Simulation summary

compound & case & theory & remark & lower limit of log10 of the uptake rate on Cu(111) over that on bare HfO2 (150 °C) & lower limit of log10 of the uptake rate on Cu(111) over that on bare HfO2 (250 °C) & lower limit of log10 of the uptake rate on Cu(111) over that on bare HfO2 (350 °C) & upper limit of log10 of the uptake rate on Cu(111) over that on bare HfO2 (150 °C) & upper limit of log10 of the uptake rate on Cu(111) over that on bare HfO2 (250 °C) & upper limit of log10 of the uptake rate on Cu(111) over that on bare HfO2 (350 °C) \\
\hline
bare Cu(111) versus bare amorphous HfO2 & initial uptake of HfCl4 after the inhibitor (dimethylamino)trimethylsilane (100 Pa; a layer with a one-molecule gap in each cell wherever it stays, which leaves bare HfO2 with none), p_precursor = 10 Pa & transition-state theory on optB88-vdW//r²SCAN+rVV10 (no better than guessing on published processes) & r2SCAN+rVV10 missed its lab check on sticking probabilities; first steps on ideal surfaces, not a film's selectivity; one patch of a glass that a learned potential made; the limits are for a further step that takes 1 s or no time; this approach missed its lab check on selectivity; uptake on bare HfO2 may be too high & -8.1 & -9.6 & -10.6 & 0.0 & 0.0 & 0.0 \\